First-principles data

Formula, Space group, System, Method, Result
Pt2Ru2GeSi3, Pm, "(001) plane strained biaxially by +3%, remaining dimensions unchanged", PBEsol, "E(ε) − E(0) 35.05 meV atom⁻¹; average in-plane normal stress (+ tensile, − compressive) 11.65 GPa"
rock-salt LiH, -, strained +5.4% in shear between [110] and [001], PBE, E(ε) − E(0) 3.560 meV atom⁻¹; shear stress τ 2.618 GPa
Mg5ZnO6, C2/m, "+2% biaxial strain in the (001) plane, other dimensions held", PBE, "E(ε) − E(0) 8.114 meV atom⁻¹; average in-plane normal stress (+ tensile, − compressive) 6.752 GPa"
SnSi6Ge7, R3m, +2% axial strain in the [0001] direction, PBEsol, E(ε) − E(0) 3.958 meV atom⁻¹; axial stress under uniaxial loading (tensile positive) 2.920 GPa
ordered In0.5Al0.5P, P-4m2, (001) in-plane biaxial strain of +0.8%, PET-MAD-S 1.6 (machine-learned potential), "E(ε) − E(0) 0.903 meV atom⁻¹; average in-plane normal stress (+ tensile, − compressive) 0.782 GPa"
siderite (FeCO3), R-3c, strained +6.75% in shear between [1-100] and [0001], MACE-MPA-0 (machine-learned potential), E(ε) − E(0) 3.555 meV atom⁻¹; shear stress τ 1.723 GPa
chalcopyrite CuBS2, -, (001) in-plane biaxial strain of +1.2%, PET-OMAD-S (machine-learned potential), "E(ε) − E(0) 2.080 meV atom⁻¹; average in-plane normal stress (+ tensile, − compressive) 1.979 GPa"
ordered AlP0.2As0.8, R3m, (0001) in-plane biaxial strain of -1%, PET-OMat-S (machine-learned potential), "E(ε) − E(0) 2.305 meV atom⁻¹; average in-plane normal stress (+ tensile, − compressive) -1.629 GPa"
YScGaN3, P3m1, (0001) in-plane biaxial strain of +1.5%, PET-OMat-S+D3(BJ) (machine-learned potential), "E(ε) − E(0) 6.787 meV atom⁻¹; average in-plane normal stress (+ tensile, − compressive) 5.977 GPa"
orthorhombic CaTiO3, Pnma, "ε = +1% along [001], all other strain components zero", PET-MAD-S 1.6 (machine-learned potential), E(ε) − E(0) 1.097 meV atom⁻¹; axial stress under uniaxial loading (tensile positive) 3.102 GPa
InGa3Te2Se2, P3m1, (0001) in-plane biaxial strain of +1%, PET-OMat-S+D3(BJ) (machine-learned potential), "E(ε) − E(0) 1.629 meV atom⁻¹; average in-plane normal stress (+ tensile, − compressive) 0.876 GPa"
CdZnSn2O6, R3, strained +1.12% in shear between [1-100] and [0001], PBEsol, E(ε) − E(0) 0.127 meV atom⁻¹; shear stress τ 0.309 GPa
TiNb3C2N2, P3m1, (0001) in-plane biaxial strain of +1%, PET-OMat-S (machine-learned potential), "E(ε) − E(0) 3.832 meV atom⁻¹; average in-plane normal stress (+ tensile, − compressive) 5.466 GPa"
Ga2AlP3, P3m1, -1.2% axial strain in the [1-100] direction, GFN1-xTB (tight binding), E(ε) − E(0) 0.979 meV atom⁻¹; axial stress under uniaxial loading (tensile positive) -1.195 GPa
NaCl-type LaN, -, "(001) plane strained biaxially by +3%, remaining dimensions unchanged", PBEsol, "E(ε) − E(0) 26.37 meV atom⁻¹; average in-plane normal stress (+ tensile, − compressive) 7.683 GPa"
ScIn2AlO6, Cm, (010) in-plane biaxial strain of -2%, SevenNet-0+D3(BJ) (machine-learned potential), "E(ε) − E(0) 8.093 meV atom⁻¹; average in-plane normal stress (+ tensile, − compressive) -5.506 GPa"